DFT results

## CHCHCHCHCO* → CCHCHCHCO* + H* on Co(0001)
r2SCAN+rVV10//rev-vdW-DF2 results
remark: not checked against measurements; its magnetic state may differ from rev-vdW-DF2's
ΔEr (each adsorbed species calculated separately): -0.05 eV

## amorphous Si40O40N18C10H14 cell representing SiOCN with 11 at.% H, reaction Si-O + NH3 → Si-NH2 + H-O of one molecule with one Si-O bond, at one 1.65 Å bond selected for low transition-state and product energies, attacked Si coordinated by 2 O and 2 N, leaving O by 2 Si, Si–O–Si angle 134°
r2SCAN+rVV10 results
remark: this method missed its lab check on reaction energies; the glass is a bond-switching model
ΔEr with respect to the isolated gas molecule and the empty glass host (exothermic if < 0): -0.96 eV

## CCCC(CF)O(ads) → CCCC(C)O(ads) + F(ads) on Al-terminated θ-phase CuAl2(001)
optB88-vdW//rev-vdW-DF2 results
remark: not checked against measurements; the surface itself rearranges
ΔEr (each adsorbed species calculated separately): -2.20 eV

## the reaction CpH* → (Cp)* + H* on Ni-terminated δ-Ni2Si(100) (axes b < a < c)
RPBE//rev-vdW-DF2 results
remark: not checked against measurements
ΔEr (each adsorbed species calculated separately): 0.46 eV

## bare Mo(110) slab, reaction Mo(PhEt)2 → C16H19Mo* + H* (by C-H scission; Mo(PhEt)2 = bis(ethylbenzene)molybdenum) at a full inhibitor layer of ethanol (bound by EtOH → C2H5O* + ½ H2; 5.9 per nm²), 1.54 nm² periodic slab model
rev-vdW-DF2//r2SCAN+rVV10 results
remark: not checked against measurements
final-state energy with products adsorbed, relative to reactants at infinite separation: -0.09 eV

## dissociation step H2(a) → 2 H(a) over Ru(0001) with an adlayer of 5.9 C2H5 per nm², periodic surface cell of 1.02 square nanometres
rev-vdW-DF2 results
remark: not checked against measurements; a stray imaginary mode, so a lower structure may lie near; an adsorbed state may be short-lived
ΔEr (each adsorbed species calculated separately): -1.10 eV

## reaction Rh(hfac)* → Rh* + hfac* on Rh(211), hfac: hexafluoroacetylacetonate
optB88-vdW//rev-vdW-DF2 results
remark: this method puts whole depositions too far uphill
ΔEr (each adsorbed species calculated separately): 0.06 eV

## amorphous Si3N4 with surface densities of 4.3 NH2 and 4.3 NH per nm², reaction N-H* + Ru(dmpd)2 → N-Ru(dmpd)* + Hdmpd (Ru(dmpd)2 = bis(2,4-dimethylpentadienyl)ruthenium) at a full inhibitor layer of acetic acid (bound by AcOH + NH2* → C2H3O2* + NH3; 4.3 per nm²), 1.16 nm² periodic slab model
HSE06-D3(BJ)//r2SCAN+rVV10 results
remark: not checked against measurements; a spectator ligand has slipped on or left its metal; its edge-sharing tetrahedra may be unusually reactive; one patch of a glass that a learned potential made; the slab has a lower form
final-state energy with products adsorbed, relative to reactants at infinite separation: 2.43 eV

## the reaction CH3C(O)CHC(CH2)O* + O* → CH2C(O)CHC(CH2)O* + OH* on Pt(111)
RPBE//rev-vdW-DF2 results
remark: not checked against measurements
ΔEr (each adsorbed species calculated separately): 0.23 eV

## reaction Ni(tmeda)Cl2* + Al* → Ni(tmeda)Cl* + AlCl* on Al/Ni-terminated NiAl(110), tmeda: tetramethylethylenediamine
rev-vdW-DF2 results
remark: this method puts whole depositions too far uphill
ΔEr (each adsorbed species calculated separately): -2.05 eV

## reaction Ir(CH3NC(CH2)NCH3)* → Ir* + CH3NC(CH2)NCH3* on Si-terminated IrSi(011) (axes b < a < c)
r2SCAN+rVV10//rev-vdW-DF2 results
remark: this method puts whole depositions too far uphill
ΔEr (each adsorbed species calculated separately): 0.78 eV

## the reaction CH3N(CH3)CHO* + O* → CH3N(CH3)CO* + OH* on Cu(111)
RPBE//rev-vdW-DF2 results
remark: not checked against measurements
ΔEr (each adsorbed species calculated separately): -0.05 eV